Computed values

- Ba7Ta8O24 (Pm-3m), metal: Ba: r²SCAN reduction limit V_red (vs. Ba) 0.75 V, gravimetric barium storage capacity in the initial reduction step 37 mAh/g, oxidation potential vs. Ba metal 1.11 V, specific capacity for barium removal in the first oxidation step 42 mAh/g